According to PET-OMAD-S (machine-learned potential), magnesium orthogermanate (Imma) has a bulk modulus B0 of 152 GPa. In the lab, Mg2GeO4 (olivine, Pnma) shows a bulk modulus of 120 GPa (single crystal, 298 K, adiabatic).
At the MACE-MPA-0+D3(BJ) (machine-learned potential) level, barium indate (P21/c) shows a bulk modulus B0 of 40 GPa.
At the DFT (PBEsol) level, Ir2CuZn4 (Cmmm) shows a bulk modulus B0 of 169 GPa.
According to DFT (PBEsol), B5P2AsSb2 (C2) has a bulk modulus B0 of 135 GPa.
According to HSE06 hybrid DFT, MgLa3O (Pm-3m) has a bulk modulus B0 of 57 GPa.
At the DFT (PBEsol) level, Ba2ScO3F (P4/nmm) shows a bulk modulus B0 of 93 GPa.
According to HSE06 hybrid DFT, BaAl3Si (I4mm) has a bulk modulus B0 of 59 GPa.
At the MACE-MPA-0 (machine-learned potential) level, Y4Pb7Ge (Cm) shows a bulk modulus B0 of 52 GPa.
At the DFT-LDA level, LiBaOH (P4/nmm) shows a bulk modulus B0 of 64 GPa.
According to DFT (PBEsol), MoCoP (P-62m) has a bulk modulus B0 of 280 GPa.
At the DFT (PBEsol) level, ScMnNi4 (F-43m) shows a bulk modulus B0 of 171 GPa.
At the MACE-MPA-0 (machine-learned potential) level, RhCu2Ag2 (C2/m) shows a bulk modulus B0 of 118 GPa.